DFT results

FeZnCu4Ge2S8 (Amm2, No. 38) was studied in r2SCAN shifted to the HSE06 gap, where its refractive index na at 589 nm equals 3.42, its refractive index at 589 nm for light polarized along b equals 3.49 and its c-axis refractive index at 589 nm equals 3.61.